GGA-PBE predicts that CoP2O6 (space group I4_122, no. 98) has a mass density of 1.41 g cm⁻³ and a cohesion energy of 5.19 eV/atom.
r²SCAN gives AlCu4BaGe3 (space group Cmcm, no. 63) a mass density of 6.72 g cm⁻³, a cohesion energy of 3.88 eV/atom and a N(E_F) of 0.322 per eV per atom.
r²SCAN gives Sr2Sb3 (space group I4/mmm, no. 139) a mass density of 5.30 g cm⁻³, an E_compound − E_competing phases of 109 meV atom⁻¹, a cohesion energy of 3.10 eV/atom and a N(E_F) of 0.47 per eV per atom.
r²SCAN predicts that Cs2Te3 (space group Cmc21) has a mass density of 4.59 g cm⁻³ and an E_compound − E_competing phases of -24 meV atom⁻¹.
r²SCAN+U gives MnPbF6 (space group R-3, no. 148) a mass density of 5.06 g cm⁻³.
r²SCAN gives UK2O4 (space group I4/mmm, no. 139) a mass density of 5.08 g cm⁻³, an E_compound − E_competing phases of -64 meV atom⁻¹ and a cohesion energy of 5.50 eV/atom.
Experiment gives VFeO4 (P-1) a density of 3650 kg/m³, or 3.65 g/cm³. r²SCAN+U predicts that VFeO4 (space group I4/mmm, no. 139) has a mass density of 4.11 g cm⁻³ and an E_compound − E_competing phases of 253 meV atom⁻¹.
When NiRhAs (P4/nmm) is measured, the density is 10.19 g/cm³ (zaccariniite, Cu2Sb type, calculated from X-ray cell). r²SCAN+rVV10 predicts that NiRhAs (space group P4/nmm) has a mass density of 10.11 g cm⁻³, an E_compound − E_competing phases of -51 meV atom⁻¹, a cohesion energy of 5.04 eV/atom and a N(E_F) of 0.14 per eV per atom.